We ran r2SCAN+rVV10 on a surface N atom (bonded to H and 2 Hf, and to Cl of the adsorbate; level with the adsorbate-free surface's top heavy atom) beside reacted Cl2 (split into Cl (on Hf) and Cl (on N)) on aminated monoclinic HfO2(001), with 3.8 bridging NH2 and 3.8 bridging OH per nm² (coverage 0.95 per nm²) (remark: the surface is metastable, as it has a lower form; other products may be lower) and found that its d(N–H) is 1.02 Å, its smallest bond length d(N–Hf) is 2.26 Å, its length of the longest nitrogen–hafnium bond is 2.30 Å and its bond length between surface N and adsorbate Cl is 1.74 Å.
We ran r2SCAN+rVV10 on a surface N atom (bonded to H and Si, and to Zr of the adsorbate; accepting an H bond from N; 0.1 Å above the adsorbate-free surface's top heavy atom) beside the adsorbed product of the step N-Zr(NEtMe)3* + NH3 → N-Zr(NH2)(NEtMe)2* + HNEtMe (earlier: Zr(NEtMe)4 binds at N-H and loses NEtMe as HNEtMe) on (0001) surface of β-Si3N4 with NH2 and NH coverages of 6.0 and 6.0 nm⁻² (coverage 0.67 per nm²) (remark: the product may have lower forms) and found that its d(N–H) is 1.01 Å, its d(N–Si) is 1.70 Å, its bond length between surface N and adsorbate Zr is 2.15 Å and its length of the hydrogen bond accepted from nitrogen, measured between H and the acceptor is 2.24 Å.
We ran r2SCAN+rVV10 on an N atom (bonded to H and 2 C, and to Ga of the surface) of intact adsorbed HNMe2 on bare, unpassivated (110) GaAs (coverage 0.74 per nm²) and found that its d(N–H) is 1.02 Å, its d(N–C) is 1.48 Å, its N–Ga bond length to the surface is 2.13 Å and its vertical distance above the highest heavy atom of the adsorbate-free surface is 1.3 Å.
When an N atom (in a molecule with no bond to the surface; bonded to H and 2 C) of intact adsorbed imidazole on α-cristobalite SiO2 (101) with a trimethylsiloxy grafting density of 2.4 nm⁻² and a surface OH density of 2.4 nm⁻² (coverage 0.61 per nm²) is calculated with r2SCAN+rVV10 (remark: one of several forms of this termination), the d(N–H) is 1.01 Å, the smallest bond length d(N–C) is 1.35 Å, the length of the longest nitrogen–carbon bond is 1.37 Å and the vertical distance above the highest heavy atom of the adsorbate-free surface is -0.7 Å.
We ran r2SCAN+rVV10 on an N atom (bonded to H and 2 C, and to Ta of the surface) of intact adsorbed pyrrole on bare cubic TaN(100), distorted (coverage 0.65 per nm²) (remark: the thin slab distorts; the surface is metastable, as it has a lower form) and found that its d(N–H) is 1.02 Å, its d(N–C) is 1.55 Å, its N–Ta bond length to the surface is 2.27 Å and its vertical distance above the highest heavy atom of the adsorbate-free surface is 1.4 Å.
When an N atom (bonded to 2 H and C, and to Al of the surface; donating 2 H bonds to F) of intact adsorbed aniline on AlN(0001) with 3/4 ML of F (1 ML = one per top-layer Al atom) (coverage 1.00 per nm²) is calculated with r2SCAN+rVV10 (remark: the slab has an unscreened polarization field; a bond of the surface opens), the d(N–H) is 1.03 Å, the d(N–C) is 1.43 Å, the N–Al bond length to the surface is 1.97 Å, the shortest donated H···F hydrogen-bond length is 2.17 Å and the vertical distance above the highest heavy atom of the adsorbate-free surface is 0.1 Å.
We ran r2SCAN+rVV10 on an N atom (in C8H26HfN4; bonded to H, 2 C and Hf) of reacted Hf(NMe2)4 (turned into C8H26HfN4 (with H2 from the slab, on O)) on hydroxylated m-ZrO2(001) slab with 7.5 bridge-bonded OH per nm² of surface (coverage 0.93 per nm²) (remark: other products may be lower) and found that its d(N–H) is 1.02 Å, its d(N–C) is 1.48 Å, its d(N–Hf) is 2.40 Å and its vertical distance above the highest heavy atom of the adsorbate-free surface is 1.7 Å.